DFT results

## α-Al₂O₃ in R3̄c, #167, nitrogen-for-oxygen substitution next to an oxygen monovacancy (NO–VO), charge +2, spin 1/2, about C1 symmetry, nucleus: O with 4 Al at 1.83 to 2.02 Å, 2.6 Å from the atom with the most spin
r²SCAN on HSE06 geometries results
quadrupole coupling eQVzz/h of ¹⁷O: 2.40 MHz
net spin on the atom (in its Voronoi cell): 0.036 electrons